DFT results

r2SCAN meta-GGA run on CuAu-I GaAlAs2, silver at an interstitial site (Ag_i), an ordered alloy (remark: the guest may have taken a host atom's site) finished: distance from the Ag atom to its nearest neighbour, As (charge -1) = 2.43 Å